Computed values

We ran r2SCAN meta-GGA on Ni4Al (I4/m, #87) and found that its lowest antisite pair formation energy is 0.36 eV.
When CuIn3P2Te2 (P-4m2, #115) is calculated with r²SCAN+rVV10, the lowest antisite pair formation energy is 0.45 eV.
When YUPd6 (P4/mmm) is calculated with r2SCAN meta-GGA, the lowest antisite pair formation energy is -0.02 eV.
When Lu2MoO6 (C2/c, #15) is calculated with HSE06 hybrid DFT, the lowest antisite pair formation energy is 2.53 eV.
When ScAgAl5 (P4/mmm) is calculated with r2SCAN meta-GGA, the lowest antisite pair formation energy is 0.47 eV.
We ran r2SCAN meta-GGA on Mn3B2 (P4/mbm, #127) (remark: another defect is cheaper) and found that its lowest antisite pair formation energy is 3.87 eV.
When BaMn2As2 (I4/mmm, #139) is calculated with r2SCAN meta-GGA (remark: another defect is cheaper), the lowest antisite pair formation energy is 5.52 eV.
We ran r2SCAN meta-GGA on Hf3Al2N (P4132) and found that its lowest antisite pair formation energy is 2.41 eV.
When Sr2CuAl7 (P4mm, #99) (elements: metals) is calculated with r2SCAN meta-GGA, the lowest antisite pair formation energy is -0.17 eV.
We ran r2SCAN meta-GGA on RhSbSe (P213, #198) (elements: metals) and found that its lowest antisite pair formation energy is 4.66 eV.
When TiAl2 (P63/mmc, #194) (elements: metals) is calculated with r2SCAN meta-GGA, the lowest antisite pair formation energy is 2.05 eV.
We ran r²SCAN+rVV10 on CdSn2Te3 (P-3m1, #164) (elements: metals) and found that its lowest antisite pair formation energy is -0.07 eV.